## amorphous SiO2 of low density, reaction Si-O + HF → Si-F + H-O of one molecule with one Si-O bond, lowest found in a search over such bonds
PBE0-D3(BJ) on r²SCAN+rVV10 geometries results
remark: barely checked against measurements; the glass is a bond-switching model; probably about 0.2 eV too low, to judge by coupled cluster on molecules; the attacked bond doesn't fully break
E(TS) − E(free molecule) − E(empty glass): 0.49 eV

## bare Mo(110), reaction Ru(tmm)(CO)3 → C7H5O3Ru* + H* (by C-H scission; Ru(tmm)(CO)3 = tricarbonyl(trimethylenemethane)ruthenium) at a full inhibitor layer of acetic acid (bound by AcOH → C2H3O* + O* + ½ H2; 3.9 per nm²), less one molecule per cell,, 1.54 nm² cell
rev-vdW-DF2//r²SCAN+rVV10 results
remark: not checked against measurements
apparent activation energy relative to the separated reactants: 0.61 eV
activation energy E_a referenced to the adsorbed state: 1.00 eV
ΔE‡ shift of the TS level by the inhibitor (inhibited − uninhibited, best site on each): 5.21 eV

## amorphous organosilicate dielectric (SiCOH) with a CH₂ bridge fraction of 0.25 (model composition Si₃₂C₁₆O₄₈H₃₂), reaction Si-C + H2O → Si-OH + H-C of one molecule with one Si-C bond, at one 1.87 Å bond picked as typical, with the attacked Si bonded to 2 O and 2 C, and the leaving C to 2 H and 2 Si at angles of 108°, 108° and 120° to the bond
r²SCAN+rVV10 results
remark: barely checked against measurements; the glass is a bond-switching model; probably about 0.2 eV too low, to judge by coupled cluster on molecules
E(TS) − E(free molecule) − E(empty glass): 1.82 eV
activation energy relative to the molecule's lowest-energy state next to the bond: 2.25 eV

## amorphous HfO2 with 6.7 OH per nm², reaction O-H* + Hf(NMe2)4 → O-Hf(NMe2)3* + HNMe2 (Hf(NMe2)4 = tetrakis(dimethylamido)hafnium) at a full inhibitor layer of hexanethiol (bound by HexSH + OH* → C6H13S* + H2O; 4.2 per nm²), 1.19 nm² cell
optB88-vdW//r²SCAN+rVV10 results
remark: not checked against measurements; a higher saddle may lie on the way; one patch of a glass that a learned potential made; the top may be a constrained point on the way into the layer
apparent activation energy relative to the separated reactants: 2.03 eV
ΔE‡ shift of the TS level by the inhibitor (inhibited − uninhibited, best site on each): 4.05 eV

## amorphous Ta2O5 with 4.7 OH per nm², reaction O-H* + Hf(NMe2)4 → O-Hf(NMe2)3* + HNMe2 (Hf(NMe2)4 = tetrakis(dimethylamido)hafnium) at a full inhibitor layer of acetylacetone (enol) (bound by Hacac + OH* → C5H7O2* + H2O; 3.1 per nm²), less one molecule per cell,, 1.27 nm² cell
optB88-vdW//r²SCAN+rVV10 results
remark: not checked against measurements; one patch of a glass that a learned potential made; other bonds change too; the slab has a lower form
apparent activation energy relative to the separated reactants: -2.31 eV
energy of the adsorbed products relative to the separated reactants: -2.82 eV
ΔE, separated reactants → separated products: -1.98 eV

## non-crystalline Al₂O₃ with 7.2 surface OH groups per square nanometer, reaction Mo(C6H6)2 → Mo(C6H6)* + C6H6 at a full inhibitor layer of acetylacetone (enol) (bound by Hacac + OH* → C5H7O2* + H2O; 3.6 per nm²), less one molecule per cell,, 1.11 nm² cell
rev-vdW-DF2//r²SCAN+rVV10 results
remark: not checked against measurements; a lower path may exist; a structure isn't fully relaxed; from a constrained structure, not a true saddle; one patch of a glass that a learned potential made; the constraint may raise the top; the slab has a lower form; the true top may be higher
apparent activation energy relative to the separated reactants: 2.03 eV
ΔE‡ shift of the TS level by the inhibitor (inhibited − uninhibited, best site on each): 0.97 eV

## bare Cu(111) slab, reaction RuO4 → RuO3* + O* at a full inhibitor layer of acetylacetone (enol) (bound by Hacac → C5H7O2* + ½ H2; 2.7 per nm²), less one molecule per cell,, 1.48 nm² cell
rev-vdW-DF2//r²SCAN+rVV10 results
remark: not checked against measurements
apparent activation energy relative to the separated reactants: -2.29 eV
activation energy E_a referenced to the adsorbed state: 0.67 eV
ΔE‡ shift of the TS level by the inhibitor (inhibited − uninhibited, best site on each): -0.50 eV
energy of the adsorbed products relative to the separated reactants: -2.36 eV

## bare Ru(0001) slab, reaction [C2H3O2]* + Hf(MeCp)2Me(OMe) → Me* + [C2H3O2]Hf(MeCp)2(OMe)* (Hf(MeCp)2Me(OMe) = methoxo(methyl)bis(methylcyclopentadienyl)hafnium) at a full inhibitor layer of acetic acid (bound by AcOH → C2H3O2* + ½ H2; 7.6 per nm²), 1.57 nm² cell
rev-vdW-DF2//r²SCAN+rVV10 results
remark: not checked against measurements; from a constrained structure, not a true saddle
apparent activation energy relative to the separated reactants: 4.19 eV
activation energy E_a referenced to the adsorbed state: 4.69 eV